Formula	Space group	Functional	Result
triclinic C10H10Br2Cu2N2	P-1, No. 2	DFT-HSE06	calculated bandgap 2.0 eV
orthorhombic strontium tin sulfide (Sr2SnS3)	Immm, No. 71	r²SCAN+rVV10	n-type DOS effective mass 1.1 mₑ; conduction band effective density of states Nc at room temperature 3.1e+19 cm⁻³; energy separation to the next conduction band 1.08 eV; hole effective mass 0.41 mₑ; mh* (DOS) 2.7 mₑ; 300 K effective density of valence-band states NV 1.1e+20 cm⁻³
rhombohedral neptunium zinc arsenide (NpZn3As3)	R-3, No. 148	DFT-r2SCAN	distance between the nearest zinc and arsenic atoms 2.50 Å; distance between the nearest neptunium and arsenic atoms 2.98 Å
monoclinic Cs4TeClF	P2_1/m, No. 11	r²SCAN+rVV10	distance between the nearest cesium and fluorine atoms 2.70 Å; distance between the nearest cesium and chlorine atoms 3.41 Å; distance between the nearest cesium and tellurium atoms 3.74 Å
trigonal sodium thallium beryllium fluoride (NaTl3Be2F8)	P-3m1, No. 164	DFT-HSE06	calculated minimum direct band gap 5.33 eV; calculated band gap including spin-orbit coupling 5.05 eV; calculated Eg^dir (with SOC) 5.12 eV
tetragonal intermetallic Zr2MnGa	P4/mmm, No. 123	DFT-r2SCAN	color coordinate L* 78; redness (a*) 2; CIELAB yellow-blue coordinate b* 5; metric chroma C*ab 6
Y8CuAg2	C2/m	DFT-r2SCAN	elastic stiffness C44 30.9 GPa; elastic stiffness C55 12.5 GPa; elastic stiffness C66 28.8 GPa; elastic stiffness C15 -0.7 GPa; elastic stiffness C25 0.3 GPa; elastic stiffness C35 -4.0 GPa
orthorhombic niobium aluminum carbide (Nb4AlC2)	Cmcm, No. 63	DFT-r2SCAN	Bader partial charge averaged over Nb sites 1.00 e; Bader partial charge averaged over Al sites -0.25 e; Bader partial charge averaged over C sites -1.88 e
Cu3AsTe4	Pmn21	DFT-HSE06	calculated band gap including spin-orbit coupling 0.00 eV
monoclinic AgSnSi2Te6	C2/c, No. 15	r²SCAN+rVV10	orbital-resolved DOS at EF for Ag 4d (eV⁻¹ per Ag atom) 0.074; orbital-resolved DOS at EF for Sn 5s (eV⁻¹ per Sn atom) 0.56; orbital-resolved DOS at EF for Sn 5p (eV⁻¹ per Sn atom) 0.080; orbital-resolved DOS at EF for Si 3p (eV⁻¹ per Si atom) 0.082; orbital-resolved DOS at EF for Te 5s (eV⁻¹ per Te atom) 0.014; orbital-resolved DOS at EF for Te 5p (eV⁻¹ per Te atom) 0.52
tetragonal strontium mercury bromide (SrHgBr4)	I4_1/a, No. 88	r²SCAN+rVV10	calculated Eg^dir (with SOC) 2.49 eV
tetragonal intermetallic Zr2Bi	I4/mmm, No. 139	DFT-r2SCAN	color coordinate L* 73; redness (a*) 3; CIELAB yellow-blue coordinate b* 5; metric chroma C*ab 6
SrNbNiAs2	I-4m2	DFT-r2SCAN	saturation magnetisation μ_0M_s 0.055 T; spin polarization ratio at the Fermi level 14 %
rhombohedral vanadium chromium aluminum carbide (VCrAlC)	R3m, No. 160	DFT-r2SCAN	⟨V_Bader⟩(V) 10.3 Å^3; ⟨V_Bader⟩(Cr) 11.3 Å^3; ⟨V_Bader⟩(Al) 15.1 Å^3; ⟨V_Bader⟩(C) 9.9 Å^3
TiWN2	P4/mmm	DFT-r2SCAN	elastic stiffness C11 493 GPa; elastic stiffness C12 378 GPa; elastic stiffness C13 159 GPa; elastic stiffness C33 701 GPa; elastic stiffness C44 88.8 GPa; elastic stiffness C66 249 GPa
HfRh2	Pnma	DFT-r2SCAN	Bader partial charge averaged over Hf sites 1.73 e; Bader partial charge averaged over Rh sites -0.87 e